First-principles data

SevenNet-0 (machine-learned potential) run on Hf1 O4 Zr1 (space group P2₁/c) finished: energy difference ΔE with respect to the Pban phase = -15.09 meV/atom